Simulation summary

Q: What does DFT-LDA give for rhombohedral ordered MgS₀.₅Te₀.₅ (R3m)?
A: The formation energy per atom is -1.11 eV per atom.